First-principles data

CaCoGeSi<sub>2</sub> [I4mm, tetragonal]
functional: PBEsol
bulk elastic modulus: 106 GPa

La<sub>4</sub>Sn<sub>3</sub>Ge [Cm, monoclinic]
functional: PBEsol
bulk elastic modulus: 64 GPa

Cd<sub>7</sub>Se<sub>5</sub>Te<sub>2</sub> [R3m, rhombohedral]
functional: PET-OMat-S+D3(BJ) (machine-learned potential)
bulk elastic modulus: 46 GPa

Cd<sub>5</sub>PbSe<sub>6</sub> [C2/m, monoclinic]
functional: PBEsol
bulk elastic modulus: 67 GPa